gaseous BMe2(CH2SiMe3), name: dimethyl(trimethylsilylmethyl)borane by ωB97X-D3(BJ) -> minimum center–ligand bond length r(B–C) 1.555 Å, center-to-ligand d_max(B–C) 1.581 Å, minimum bond angle θ(C–B–C) 119 deg, maximum C-B-C angle 121 deg
WC (#187), B interstitial migration, on the way B takes a site of C and pushes that atom out, at the highest saddle for diffusion within the (001) plane, B next to 1 C, host C displaced off the lattice sites by r²SCAN -> shortest B-C interatomic distance 1.61 Å, B–vacancy distance (vacancy on the nearest ideal C site) 0.78 Å, boron hopping distance 1.69 Å